With PBE0-D3(BJ)//ωB97X-D3(BJ), we obtain for the reaction HfH2(g) + e⁻ → HfH(g) + H⁻(g) (remark: not checked against measurements) a thermochemical threshold at 0 K of 2.33 eV.
With ωB97M-V//ωB97X-D3(BJ), we obtain for gaseous GaOF (name: fluorooxogallium) (remark: not checked against measurements) a vertical ionisation energy (VIE) of 10.71 eV, an AIE of 10.48 eV, an EA_v of 0.88 eV, an EA_ad of 1.76 eV and a vertical detachment energy (VDE) of the anion of 2.84 eV.
Calculations on As in place of one Ti atom 0.2 Å below the TiN(100) surface (structural relaxation displaces arsenic from the site) with rev-vdW-DF2 (remark: run without spin, though it may be magnetic) yield a z(As) − z(top atoms of clean surface) of 1.20 Å, an As displacement from the ideal lattice site of 1.73 Å, an As–N nearest-neighbour distance of 1.95 Å, an AIM atomic charge q_As of 0.61 e and a maximum displacement of the host atoms of 0.17 Å.
With r2SCAN meta-GGA, we obtain for BAs (F-43m) (in tension along [111], other stresses relaxed) a [1-10] lateral strain at a longitudinal tensile strain of 15% of -0.7 %, a [1-10] lateral strain at a longitudinal tensile strain of 16.2% of -0.7 % and a [1-10] lateral strain at a longitudinal tensile strain of 17.5% of -0.7 %.